Calculations on C7H12O6 (space group P2_1, monoclinic) with r2SCAN+rVV10 yield a calculated E_gap of 4.46 eV.
Calculations on YScIrZn (space group F-43m) with r2SCAN yield a shear modulus of 34.7 GPa, a Young's modulus of 94.2 GPa, a Poisson coefficient of 0.36, a crystal density of 8.47 g/cm3, a modulus of hydrostatic compression of 111 GPa and an elastic anisotropy (universal index) of 0.01.
Calculations on ordered Ni3As0.5P0.5 (space group Amm2, orthorhombic) with r2SCAN yield a minimum nickel–phosphorus bond distance d_min of 2.23 Å and a minimum nickel–arsenic bond distance d_min of 2.34 Å.
Calculations on LaAg2Al4 (space group Cmmm) with r2SCAN yield a worst-axis ρ0λ of 29.7 ×10⁻¹⁶ Ω m².
With r2SCAN, we obtain for BaPt4In (space group F-43m) a wavelength at the reflectance minimum of 490 nm and a reflectivity at the dip wavelength of 55 %.
Calculations on BiCoPaO5 (space group C2/c, monoclinic) with r2SCAN+U yield a mh* along b of 11 m_0 and a mh* (∥ c) of 12 m_0.
Calculations on YMn3(BO3)4 (space group R3, rhombohedral) with r2SCAN+U yield a Curie temperature of 65 K, a mean-field transition temperature TMF of 125 K, a ΘCW of 125 K, a magnon energy bandwidth of 30 meV, a spin-wave stiffness constant D of 28 meV Å² and a micromagnetic exchange constant of 0.67 pJ/m.
Calculations on Ba3Sr8Ca3 (space group C2/m, monoclinic) with r2SCAN yield a minimum barium–strontium bond distance d_min of 3.93 Å, a minimum strontium–calcium bond distance d_min of 4.04 Å and a smallest barium–barium separation d_min of 4.22 Å.